Compound	Symmetry	System	Method	Result
rhombohedral Pb8 S1 Se3 Te4	R-3m, no. 166	neutral hydrogen interstitial (Hᵢ), 32-atom simulation cell	BEEF-vdW	computed widest gap near the Fermi level 0.495 eV; computed gap between filled and empty levels 0.000 eV
Sr2Ni4Mg3Zn3	Cmmm	-	BLYP	formation energy -0.27 eV per atom